Compound, Symmetry, Case, Method, Result
La6ZnBi2, P-62m, "substitutional Al impurity at the Zn site, 16.7% Al", r2SCAN, a-axis length 8.747 Å; lattice parameter c 4.505 Å; mean dopant-site bond length (CN = 6) 3.228 Å; relative change in volume per atom -0.107 %
HfZrCu3, Cmcm, "(001) surface, 8.4 Å film", r2SCAN, surface energy per unit area 1.99 J/m2